formula  space group  theory  remark  excess enthalpy over a mechanical mixture of P42/nmc HfO2 and P42/nmc TiO2 [meV atom⁻¹]
HfTi3O8  I-42m  MACE-MPA-0 (machine-learned potential)  doubtful: the cell and its end members may not have kept one structure  -5.331
ordered Hf0.75Ti0.25O2  I-42m  MACE-MPA-0 (machine-learned potential)  doubtful: the cell and its end members may not have kept one structure  -34.50